At the CCSD(T)//ωB97X-D3(BJ) level, gaseous OsH (name: osmium monohydride) (remark: not checked against measurements; spin-contaminated) shows a vertical electron affinity of 0.96 eV.
At the ωB97M-V//ωB97X-D3(BJ) level, gaseous TiI2 (name: titanium diiodide) (remark: not checked against measurements; probably a little low, as the bonds to iodine come out too short) shows a vertical electron affinity of 1.46 eV.
According to B2GP-PLYP-D3(BJ)//ωB97X-D3(BJ), gaseous NiI (name: nickel monoiodide) (remark: not checked against measurements; probably a little low, as the bonds to iodine come out too short) has a vertical electron affinity of 1.32 eV.
According to r²SCAN-D4//ωB97X-D3(BJ), gaseous SeI (name: selenium monoiodide) (remark: not checked against measurements; probably a little low, as the bonds to iodine come out too short) has a vertical electron affinity of 2.25 eV and an anion VDE of 2.37 eV.